Computed values

Re2SeTe3 (P-1, no. 2) by BEEF-vdW -> mean electron effective mass 1.22 m_e
TaMoN2(11-20) surface (P-6m2, no. 187), slab thickness = 7.2 Å by DFT-PBEsol -> work function 3.9 eV
Ga4P3Sb (P1, no. 1), substitutional Sn impurity at the Sb site, 1/4 substitution by SevenNet-l3i5 (machine-learned potential) -> substitution energy 0.2 eV
Ag2GaBO4 (I-4, no. 82) by DFT-r2SCAN -> volume 11 Å³/atom
TiRh4Zn2Ge (P4/mmm, no. 123) by DFT-PBEsol -> density of states within about 0.4 eV of the Fermi level 0.341 states/eV per atom
Hf3Ge2 (P4/mbm), W substituting for Hf (6-fold site), 1 in 18 by DFT-r2SCAN -> substitution energy 1.8 eV
Ti2Cr(101) surface (I4/mmm, no. 139), slab thickness = 14.5 Å by DFT-PBEsol -> theoretical band gap 0.0 eV
Mg2GeO4 (R-3, no. 148), neutral Mg monovacancy (site 1 of 2), 42 atoms per supercell, pure elements as reference by DFT-PBEsol -> formation energy 9.5 eV
SrLa2(10-11) surface (P-3m1, no. 164), slab thickness = 18.6 Å by DFT-HSE06 -> theoretical band gap 0.0 eV
V6WGe (Amm2, no. 38), neutral Ge-on-vanadium antisite defect (site 3 of 4), 32 atoms per supercell by BEEF-vdW -> density of states within about 0.4 eV of the Fermi level 1.006 states/eV per atom
La7Zr (Fm-3m, no. 225) by DFT-r2SCAN -> lattice constant a 10.32 Å
In3Al5N8 (Cm), Sn substituting for Al (site 4 of 5), 1 in 10 by DFT-PBEsol (remark: doubtful) -> net spin moment of the cell 0.205 μB, largest spin moment on one atom 0.022 μB
Zr3VC2 (P63/mmc, no. 194), neutral interstitial Zr, 36 atoms per supercell by PBEsol+DMFT (remark: not the ground state) -> largest lasting moment of a d shell in the paramagnet 2.039 μB, largest instantaneous moment of a d shell 2.718 μB
Mg4Ac4Ge4I3Br (Pm, no. 6) by rev-vdW-DF2 -> density 5.547 g/cm³, mean distance to the nearest neighbour 3.012 Å, lattice constant a 7.915 Å, lattice constant b 4.572 Å, lattice constant c 14.77 Å, β of the conventional cell 100.3 °
γ-Ni, Cr on a lattice site, 1/27 substitution by PBEsol+DMFT -> largest lasting moment of a d shell in the paramagnet 1.895 μB, largest instantaneous moment of a d shell 2.765 μB
Ni3Cu(100) surface (Imm2, no. 44), slab thickness = 7.4 Å by DFT-HSE06 -> theoretical band gap 0.0 eV
Fe2Ir2Mn2AlGa (P-4m2) by DFT-PBEsol -> density 11.35 g/cm³, mean distance to the nearest neighbour 2.549 Å, mean distance from Ga to its 8 nearest neighbours 2.558 Å, mean distance from Al to its 8 nearest neighbours 2.554 Å
Sc4TiAs5 (I4/m), neutral Sc vacancy, 40-atom cell, from the pure elements by DFT-PBEsol -> formation energy 4.4 eV
MnNi3Ga, film with its surfaces parallel to the (110) planes, around 8 Å in thickness, indices relative to the ordered structure's axes, outermost Ni exchanged for Pt by HISS -> theoretical band gap 0.0 eV
Mo2Ru3Ni (P-6m2), (11-20) surface, 6.8 Å film by DFT-r2SCAN (remark: doubtful) -> work function 4.1 eV
AgBi2O3F (P21/m), (010) surface, 8.9 Å film by r²SCAN+D4 -> electron affinity 3.0 eV
RhGa4Al (I4/mcm, no. 140), substitutional Sn impurity at the Al site, 1/4 substitution by BEEF-vdW (remark: doubtful) -> substitution energy 0.8 eV
BaSrAl4S8 (C222) by AM05 (remark: doubtful: it includes the strain energy of another functional's geometry) -> energy of mixing from BaAl2S4 and SrAl2S4 in the Cccm structure 1.783 meV/atom
IrCo (I41/amd), neutral Ir vacancy, 36-atom cell by BEEF-vdW (remark: doubtful) -> net spin moment of the cell 20.1 μB
VMo3N4 (P-6m2), neutral H interstitial, 32-atom cell by r²SCAN-L -> density of states within about 0.4 eV of the Fermi level 0.385 states/eV per atom
Au2AgTe4 (C2/c, no. 15) by TM -> density of states within about 0.4 eV of the Fermi level 0.416 states/eV per atom
B2 VRu, substitutional Li impurity at the vanadium site, 1/16 substitution by r²SCAN-L -> density of states within about 0.4 eV of the Fermi level 1.290 states/eV per atom
ScMoO2 (R-3m, no. 166) by vdW-DF-cx -> density of states within about 0.2 eV of the Fermi level 0.482 states/eV per atom, mean Fermi velocity 4.754 10⁵ m/s
MgMnSn4 (Fmmm) by DFT-PBEsol -> lattice constant a 9.496 Å, lattice constant b 9.501 Å, lattice constant c 11.37 Å
Pb6SnTe7 (R-3), Bi substituting for Te (next to 5 Pb and 1 Sn), 1 in 14 by PET-MAD-S 1.6 (machine-learned potential) -> substitution energy 1.2 eV
Pd6Au5Al (Immm), neutral Au vacancy (site 2 of 3), 24-atom cell by HSE12s -> density of states within about 0.4 eV of the Fermi level 0.234 states/eV per atom
Sc8Pd4AgHgIn2 (P2/m) by DFT-r2SCAN -> formation energy -0.7 eV/atom